* chlorine-passivated (2×1) reconstruction of the germanium (001) surface, outside the reaction site, reaction Br* + H* → HBr(g) (recombinative desorption) at the two atoms of one dimer (Ge-Br and Sn-H), 2.56 nm² cell: HSE06-D3(BJ)//r2SCAN+rVV10 with a ωB97M-V cluster correction (remark: r2SCAN+rVV10 missed its lab check on barriers) energy barrier 1.66 eV, reverse barrier from the adsorbed products 0.52 eV, overall activation energy, largest rise from any state to a later one, with desorption included 1.79 eV
* beta-Ga₂O₃ (No. 12), substitutional Hf on the Ga site neighboring an O monovacancy, on the Ga site with 6 O neighbours at a mean 2.00 Å and the O site with 3 Ga neighbours at a mean 1.87 Å, net spin 1 μB at charge +2 and 0 μB at charge +1, in a metastable form at charge +2: HISS (remark: one charge is never the lowest (negative U); the pair isn't bound at some charges; such values missed their lab check) reorganization energy in charge state +2, from the optimized geometry of charge state +1 1.47 eV, electron–phonon coupling strength (Huang–Rhys factor) in charge state +2, from the geometry of charge state +1 54, energy of the effective phonon mode at charge +2, 1D configuration coordinate for the +2/+1 transition 23 meV, reorganization energy in charge state +1, from the optimized geometry of charge state +2 1.63 eV, electron–phonon coupling strength (Huang–Rhys factor) in charge state +1, from the geometry of charge state +2 50, energy of the effective phonon mode at charge +1, 1D configuration coordinate for the +2/+1 transition 29 meV
* bixbyite In₂O₃, substitutional Ir on the In site, on the In site with 6 O neighbours at a mean 2.18 Å, net spin 3 μB at charge +3 and 2 μB at charge +2: DD-r2SCAN + one-dimensional multiphonon theory with HSE06 coupling (remark: the host also self-traps holes; the repulsion is overstated; such values missed their lab check badly, and real capture can be far faster) σ_p (direct multiphonon, 300 K, q = +2) 1.1e-24 cm²
* amorphous Si2N2O with 1.7 NH2, 3.4 OH and 3.4 NH per nm², surface Si atom (bonded to O and 3 N, and to O of the adsorbate; 1.9 Å below the adsorbate-free surface's top heavy atom) beside intact adsorbed hexafluoroacetylacetone (enol), coverage 0.85 per nm²: r2SCAN on r2SCAN+rVV10 geometries (remark: one small patch, and a learned potential made the glass; the surface is metastable, as it has a lower form; at best metastable, as a reacted form is lower) ground-state Bader charge of Si 3.13 e, QTAIM charge of Si in the presence of the core hole, including the hole's charge 3.02 e
* α-cristobalite SiO2(101) with 4.9 single silanols per nm², band of the Si-O stretch of O bonded to Hf and Si (one mode per cell) at the reacting site after the step Hf-O-H* + Ti(OMe)4 → Hf-O-Ti(OMe)3* + MeOH (earlier: HfCl4 binds at O-H and loses Cl as HCl, then H2O replaces the grafted group's Cl with OH, releasing HCl (three times)), 1.6 nm² cell: rev-vdW-DF2 (remark: the product may have lower forms) ⟨d⟩ of the stretching bonds 1.614 angstrom
* o-HfO₂ (No. 29), substitutional Si on the Hf site neighboring the O self-interstitial, charge 0, C1 symmetry, local vibrational mode: the only one, mainly a stretch of O-O: RPBE at r2SCAN's lattice (remark: its lab check passed, but had no case like this; the structure may be metastable in r2SCAN) harm. freq. 984 cm^-1
* amorphous In-Ga-Zn oxide (In:Ga:Zn = 1:3:6), In atom (neighbours O at 2.05, 2.09, 2.10, 2.18 and 2.24 Å; nearest metal Zn at 2.98 Å; 3.6 Å from the defect) at an O vacancy holding one H (charge 0; as H on metal; the missing O was bonded to 3 In and 1 Zn; nearest metals Zn at 2.3 Å, In at 2.3 Å, In at 2.3 Å, In at 2.6 Å and In at 3.0 Å): HSE06 on r2SCAN geometries (remark: not checked against measurements; a learned potential made the glass; it may ionize in a larger cell; this method's Ga and In couplings were 30 to 70% too small in two measured radicals; the isotropic part lacks core polarization; this form is never the stable one in HSE06) isotropic hyperfine constant A_iso of ¹¹⁵In 97.0 MHz, principal value of A(¹¹⁵In) with the smallest magnitude 95.0 MHz, ¹¹⁵In hyperfine coupling tensor principal component (intermediate in magnitude) 96.0 MHz, principal value of A(¹¹⁵In) with the largest magnitude 101 MHz
* Cu (No. 225), cleavage along a (111) plane doped with Al at Cu sites, 6.03 Al per nm² or 1 per 3 primitive cells of the plane, neutral cell, cut between atomic planes 2.06 Å apart: RPBE on rescaled r2SCAN geometries (remark: the same calculation in r2SCAN missed its lab check) segregation energy per Al atom from the bulk to the relaxed fracture surface (negative for an embrittler) -0.10 eV, relative change in relaxed cleavage energy compared with the pristine crystal -4.2 %